{"formula": "clean Ru(0001)", "case": "reaction SiMe3(NHSiMe3) → SiMe3* + NHSiMe3* (SiMe3(NHSiMe3) = hexamethyldisilazane), A = 1.01 nm², P = 10 Pa", "xc": "transition-state theory on optB88-vdW//r2SCAN+rVV10", "remark": "r2SCAN+rVV10 missed its lab check on sticking probabilities; crowded by its periodic images; from a constrained structure, not a true saddle; the product can fall back, so it assumes a further step that takes 1 s; with estimated vibrations", "log10 of the site-normalized net reaction rate in s⁻¹ at 150 °C, with competing channels neglected": 2.2, "log10 of the site-normalized net reaction rate in s⁻¹ at 250 °C, with competing channels neglected": 0.2, "log10 of the site-normalized net reaction rate in s⁻¹ at 350 °C, with competing channels neglected": -2.2, "log10 of the site-normalized net reaction rate in s⁻¹ at 450 °C, with competing channels neglected": -3.9}
{"formula": "non-crystalline Si3N4 with 4.3 surface NH2 and 4.3 surface NH per square nanometer", "case": "reaction N-H* + Ru(tmm)(CO)3 → N-Ru(CO)3(tmm·H)* (Ru(tmm)(CO)3 = tricarbonyl(trimethylenemethane)ruthenium) at a full inhibitor layer of butylamine (bound by BuNH2 → C4H11N*; 1.7 per nm²), less one molecule per cell,, A = 1.16 nm², P = 10 Pa", "xc": "transition-state theory on optB88-vdW//r2SCAN+rVV10", "remark": "not checked against measurements; a lower path may exist; from a constrained structure, not a true saddle; its edge-sharing tetrahedra may be unusually reactive; one patch of a glass that a learned potential made; the product can fall back, so it assumes a further step that takes 1 s; the slab has a lower form; the true top may be higher; with estimated vibrations", "log10 of the site-normalized net reaction rate in s⁻¹ at 150 °C, with competing channels neglected": -10.2, "log10 of the site-normalized net reaction rate in s⁻¹ at 250 °C, with competing channels neglected": -10.8, "log10 of the site-normalized net reaction rate in s⁻¹ at 350 °C, with competing channels neglected": -11.2}
{"formula": "clean W(110)", "case": "reaction Ru(EtCp)2 → Ru(EtCp)* + EtCp* (Ru(EtCp)2 = bis(ethylcyclopentadienyl)ruthenium) at a full inhibitor layer of ethanol (bound by EtOH → C2H5O* + ½ H2; 6.7 per nm²), A = 1.48 nm², P = 10 Pa", "xc": "transition-state theory on optB88-vdW//r2SCAN+rVV10", "remark": "not checked against measurements; from a constrained structure, not a true saddle; the final products' energy is unknown; the inhibitors move aside, over an unknown barrier; with estimated vibrations", "log10 of the site-normalized net reaction rate in s⁻¹ at 150 °C, with competing channels neglected": -82.8, "log10 of the site-normalized net reaction rate in s⁻¹ at 250 °C, with competing channels neglected": -67.4, "log10 of the site-normalized net reaction rate in s⁻¹ at 350 °C, with competing channels neglected": -56.8}
{"formula": "bare C54-TiSi2(001)", "case": "reaction RuCpEt(CO)2 → Ru(C5H5)Et(CO)* + CO* (RuCpEt(CO)2 = dicarbonyl(cyclopentadienyl)(ethyl)ruthenium), 1.57 nm² cell, gas at 10 Pa", "xc": "transition-state theory on rev-vdW-DF2//r2SCAN+rVV10", "remark": "this method missed its lab check on sticking probabilities; a higher saddle may lie on the way; includes a rearrangement of the surface; other bonds change too; the adsorbed molecule has a nearly broken bond; the product can fall back, so it assumes a further step that takes 1 s; the slab has a lower form", "log10 of the site-normalized net reaction rate in s⁻¹ at 150 °C, with competing channels neglected": 0.3, "log10 of the site-normalized net reaction rate in s⁻¹ at 250 °C, with competing channels neglected": 0.2, "log10 of the site-normalized net reaction rate in s⁻¹ at 350 °C, with competing channels neglected": 0.2, "log10 of the site-normalized net reaction rate in s⁻¹ at 450 °C, with competing channels neglected": -0.4}
{"formula": "a-SiO2 (4.1 OH/nm²)", "case": "reaction WF6 → WF5* + F* at a full inhibitor layer of acetic acid (bound by AcOH + OH* → C2H3O2* + H2O; 3.4 per nm²), less one molecule per cell,, A = 1.45 nm², P = 10 Pa", "xc": "transition-state theory on HSE06-D3(BJ)//r2SCAN+rVV10", "remark": "not checked against measurements; one patch of a glass that a learned potential made; the product can fall back, so it assumes a further step that takes 1 s; the slab has a lower form; with estimated vibrations", "log10 of the site-normalized net reaction rate in s⁻¹ at 250 °C, with competing channels neglected": -12.6, "log10 of the site-normalized net reaction rate in s⁻¹ at 400 °C, with competing channels neglected": -12.9, "log10 of the site-normalized net reaction rate in s⁻¹ at 550 °C, with competing channels neglected": -13.2}
{"formula": "clean Mo(110)", "case": "reaction MoO2Cl2 → MoO2Cl* + Cl* at a full inhibitor layer of thiophene (bound by thiophene → C4H4S*; 2.6 per nm²), less one molecule per cell,, A = 1.54 nm², P = 10 Pa", "xc": "transition-state theory on r2SCAN+rVV10", "remark": "not checked against measurements; the product can fall back, so it assumes a further step that takes 1 s; with estimated vibrations", "log10 of the site-normalized net reaction rate in s⁻¹ at 250 °C, with competing channels neglected": -5.0, "log10 of the site-normalized net reaction rate in s⁻¹ at 400 °C, with competing channels neglected": -3.9, "log10 of the site-normalized net reaction rate in s⁻¹ at 550 °C, with competing channels neglected": -3.2}
{"formula": "clean TiN(100) surface", "case": "reaction RuCp2 → C10H9Ru* + H* (by C-H scission, with the H going to the surface's N; RuCp2 = bis(cyclopentadienyl)ruthenium) at a full inhibitor layer of acetic acid (bound by AcOH → C2H3O2* + ½ H2; 5.6 per nm²), A = 1.78 nm², P = 10 Pa", "xc": "transition-state theory on r2SCAN+rVV10", "remark": "not checked against measurements; a higher saddle may lie on the way; a product has no bond to the surface, and might desorb; the product can fall back, so it assumes a further step that takes 1 s; with estimated vibrations", "log10 of the site-normalized net reaction rate in s⁻¹ at 150 °C, with competing channels neglected": -40.8, "log10 of the site-normalized net reaction rate in s⁻¹ at 250 °C, with competing channels neglected": -35.3, "log10 of the site-normalized net reaction rate in s⁻¹ at 350 °C, with competing channels neglected": -31.6}
{"formula": "a-TiO2 (4.1 OH/nm²)", "case": "reaction O-H* + HfCl4 → O-HfCl3* + HCl at a full inhibitor layer of (dimethylamino)trimethylsilane (bound by SiMe3(NMe2) + H* → SiC3H9* + C2H7N; 3.4 per nm²), less one molecule per cell,, A = 1.46 nm², P = 10 Pa", "xc": "transition-state theory on HSE06-D3(BJ)//r2SCAN+rVV10", "remark": "not checked against measurements; one patch of a glass that a learned potential made; with estimated vibrations", "log10 of the site-normalized net reaction rate in s⁻¹ at 150 °C, with competing channels neglected": 1.6, "log10 of the site-normalized net reaction rate in s⁻¹ at 250 °C, with competing channels neglected": 3.6, "log10 of the site-normalized net reaction rate in s⁻¹ at 350 °C, with competing channels neglected": 4.0}
{"formula": "a-HfO2 (6.7 OH/nm²)", "case": "reaction HfCp2Me2 → Hf(C5H5)2Me* + Me* (HfCp2Me2 = bis(cyclopentadienyl)dimethylhafnium), A = 1.19 nm², P = 10 Pa", "xc": "transition-state theory on rev-vdW-DF2//r2SCAN+rVV10", "remark": "this method missed its lab check on sticking probabilities; a lower path may exist; one patch of a glass that a learned potential made; the product can fall back, so it assumes a further step that takes 1 s; with estimated vibrations", "log10 of the site-normalized net reaction rate in s⁻¹ at 150 °C, with competing channels neglected": -8.1, "log10 of the site-normalized net reaction rate in s⁻¹ at 250 °C, with competing channels neglected": -9.1, "log10 of the site-normalized net reaction rate in s⁻¹ at 350 °C, with competing channels neglected": -10.2, "log10 of the site-normalized net reaction rate in s⁻¹ at 450 °C, with competing channels neglected": -11.0}
{"formula": "hydroxylated m-ZrO2(-111) surface (4.5 bridging OH/nm²)", "case": "reaction Mo(CO)6 → Mo(CO)5* + CO, A = 1.33 nm², P = 10 Pa", "xc": "transition-state theory on HSE06-D3(BJ)//r2SCAN+rVV10", "remark": "r2SCAN+rVV10 missed its lab check on sticking probabilities", "log10 of the site-normalized net reaction rate in s⁻¹ at 150 °C, with competing channels neglected": -4.2, "log10 of the site-normalized net reaction rate in s⁻¹ at 250 °C, with competing channels neglected": -3.5, "log10 of the site-normalized net reaction rate in s⁻¹ at 350 °C, with competing channels neglected": -3.0, "log10 of the site-normalized net reaction rate in s⁻¹ at 450 °C, with competing channels neglected": -2.6}
{"formula": "a-Al2O3 (7.2 OH/nm²)", "case": "reaction O-H* + HfCpCl3 → O-Hf(C5H5)Cl2* + HCl (HfCpCl3 = trichloro(cyclopentadienyl)hafnium), A = 1.11 nm², P = 10 Pa", "xc": "transition-state theory on rev-vdW-DF2//r2SCAN+rVV10", "remark": "this method missed its lab check on sticking probabilities; a higher saddle may lie on the way; a lower path may exist; includes a surface proton's move; one patch of a glass that a learned potential made; other bonds change too; the slab has a lower form; with estimated vibrations", "log10 of the site-normalized net reaction rate in s⁻¹ at 150 °C, with competing channels neglected": 4.1, "log10 of the site-normalized net reaction rate in s⁻¹ at 250 °C, with competing channels neglected": 4.1, "log10 of the site-normalized net reaction rate in s⁻¹ at 350 °C, with competing channels neglected": 3.9, "log10 of the site-normalized net reaction rate in s⁻¹ at 450 °C, with competing channels neglected": 3.6}
{"formula": "4H-SiC(0001) with 1 ML of H (one atop each surface Si)", "case": "reaction Si-H* + Ru(EtCp)2 → Si-Ru(EtCp)* + EtCpH (Ru(EtCp)2 = bis(ethylcyclopentadienyl)ruthenium), A = 0.98 nm², P = 10 Pa", "xc": "transition-state theory on HSE06-D3(BJ)//r2SCAN+rVV10", "remark": "r2SCAN+rVV10 missed its lab check on sticking probabilities; a lower path may exist; crowded by its periodic images; on the hexagonally stacked one of this polytype's two terraces; the saddle covers only part of the step; the saddle may be that of another motion", "log10 of the site-normalized net reaction rate in s⁻¹ at 150 °C, with competing channels neglected": -33.6, "log10 of the site-normalized net reaction rate in s⁻¹ at 250 °C, with competing channels neglected": -27.3, "log10 of the site-normalized net reaction rate in s⁻¹ at 350 °C, with competing channels neglected": -22.9, "log10 of the site-normalized net reaction rate in s⁻¹ at 450 °C, with competing channels neglected": -19.8}
{"formula": "disordered RuO2 layer on Ru(0001), with 3.8 OH per nm² (a model of ruthenium's native oxide)", "case": "reaction Hf(NMe2)4 → C8H23HfN4* + H* (by C-H scission; Hf(NMe2)4 = tetrakis(dimethylamido)hafnium), 1.57 nm² cell, gas at 10 Pa", "xc": "transition-state theory on rev-vdW-DF2//r2SCAN+rVV10", "remark": "this method missed its lab check on sticking probabilities; a structure isn't fully relaxed; includes a change of the surface's moments; includes a rearrangement of the surface; its electronic state is in doubt; one patch of a glass that a learned potential made; other bonds change too; the product can fall back, so it assumes a further step that takes 1 s; with estimated vibrations", "log10 of the site-normalized net reaction rate in s⁻¹ at 150 °C, with competing channels neglected": -1.8, "log10 of the site-normalized net reaction rate in s⁻¹ at 250 °C, with competing channels neglected": -1.3, "log10 of the site-normalized net reaction rate in s⁻¹ at 350 °C, with competing channels neglected": -1.1, "log10 of the site-normalized net reaction rate in s⁻¹ at 450 °C, with competing channels neglected": -0.9}
{"formula": "amorphous WO3 slab with a surface OH density of 4.1 per nm², modeling the native oxide on tungsten", "case": "reaction [C4H12NSi]H* + Hf(NMe2)4 → [C4H12NSi]Hf(NMe2)3* + HNMe2 (Hf(NMe2)4 = tetrakis(dimethylamido)hafnium) at a full inhibitor layer of bis(dimethylamino)dimethylsilane (bound by SiMe2(NMe2)2 + 2 H* → SiC4H13N* + C2H7N; 2.0 per nm²), less one molecule per cell,, A = 1.46 nm², P = 10 Pa", "xc": "transition-state theory on HSE06-D3(BJ)//r2SCAN+rVV10", "remark": "not checked against measurements; one patch of a glass that a learned potential made; with estimated vibrations", "log10 of the site-normalized net reaction rate in s⁻¹ at 150 °C, with competing channels neglected": -3.7, "log10 of the site-normalized net reaction rate in s⁻¹ at 250 °C, with competing channels neglected": -3.8, "log10 of the site-normalized net reaction rate in s⁻¹ at 350 °C, with competing channels neglected": -3.8}
{"formula": "clean NiSi(010) facet (space group No. 62 in the Pnma setting, shortest lattice vector b)", "case": "reaction MoCl5 → MoCl4* + Cl*, A = 1.13 nm², P = 10 Pa", "xc": "transition-state theory on optB88-vdW//r2SCAN+rVV10", "remark": "r2SCAN+rVV10 missed its lab check on sticking probabilities; an upper limit; no saddle was found; the slab has a lower form", "log10 of the site-normalized net reaction rate in s⁻¹ at 150 °C, with competing channels neglected": 4.2, "log10 of the site-normalized net reaction rate in s⁻¹ at 250 °C, with competing channels neglected": 4.1, "log10 of the site-normalized net reaction rate in s⁻¹ at 350 °C, with competing channels neglected": 4.1, "log10 of the site-normalized net reaction rate in s⁻¹ at 450 °C, with competing channels neglected": 4.1}
{"formula": "Cu2O(100) with 5.6 bridging OH per nm² (a model of copper's native oxide)", "case": "reaction Ru(EtCp)2 → C14H17Ru* + H* (by C-H scission, and then H2O leaves to the gas; Ru(EtCp)2 = bis(ethylcyclopentadienyl)ruthenium) at a full inhibitor layer of ethanol (bound by EtOH + OH* → C2H5O* + H2O; 5.6 per nm²), less one molecule per cell,, 1.43 nm² cell, gas at 10 Pa", "xc": "transition-state theory on rev-vdW-DF2//r2SCAN+rVV10", "remark": "not checked against measurements; from a constrained structure, not a true saddle; the highest top is that of the by-product's leaving; with estimated vibrations", "log10 of the site-normalized net reaction rate in s⁻¹ at 150 °C, with competing channels neglected": -15.5, "log10 of the site-normalized net reaction rate in s⁻¹ at 250 °C, with competing channels neglected": -12.6, "log10 of the site-normalized net reaction rate in s⁻¹ at 350 °C, with competing channels neglected": -10.6}
{"formula": "Si(100) (2×1) reconstructed surface with every dimer atom capped by one Cl", "case": "reaction Cl* + SiH3Me → H* + SiH2MeCl (SiH3Me = methylsilane), A = 1.18 nm², P = 10 Pa", "xc": "transition-state theory on r2SCAN+rVV10", "remark": "this method missed its lab check on sticking probabilities", "log10 of the site-normalized net reaction rate in s⁻¹ at 150 °C, with competing channels neglected": -15.4, "log10 of the site-normalized net reaction rate in s⁻¹ at 250 °C, with competing channels neglected": -12.3, "log10 of the site-normalized net reaction rate in s⁻¹ at 350 °C, with competing channels neglected": -10.2, "log10 of the site-normalized net reaction rate in s⁻¹ at 450 °C, with competing channels neglected": -8.6}
{"formula": "amorphous MoO3 with 4.1 OH per nm² (a model of molybdenum's native oxide)", "case": "reaction EtOH → OEt* + H* (by O-H scission; EtOH = ethanol), 1.46 nm² cell, gas at 10 Pa", "xc": "transition-state theory on HSE06-D3(BJ)//r2SCAN+rVV10", "remark": "r2SCAN+rVV10 missed its lab check on sticking probabilities; a lower path may exist; one patch of a glass that a learned potential made; the product can fall back, so it assumes a further step that takes 1 s; with estimated vibrations", "log10 of the site-normalized net reaction rate in s⁻¹ at 150 °C, with competing channels neglected": -5.1, "log10 of the site-normalized net reaction rate in s⁻¹ at 250 °C, with competing channels neglected": -6.7, "log10 of the site-normalized net reaction rate in s⁻¹ at 350 °C, with competing channels neglected": -7.8, "log10 of the site-normalized net reaction rate in s⁻¹ at 450 °C, with competing channels neglected": -8.6}
{"formula": "clean Cu(111)", "case": "reaction AlMe2(OiPr) → C5H12AlO* + H* (by C-H scission; AlMe2(OiPr) = isopropoxodimethylaluminium), A = 0.88 nm², P = 10 Pa", "xc": "transition-state theory on rev-vdW-DF2//r2SCAN+rVV10", "remark": "this method missed its lab check on sticking probabilities; assumes that the H is carried off", "log10 of the site-normalized net reaction rate in s⁻¹ at 150 °C, with competing channels neglected": 3.9, "log10 of the site-normalized net reaction rate in s⁻¹ at 250 °C, with competing channels neglected": 3.1, "log10 of the site-normalized net reaction rate in s⁻¹ at 350 °C, with competing channels neglected": 2.4, "log10 of the site-normalized net reaction rate in s⁻¹ at 450 °C, with competing channels neglected": 1.9}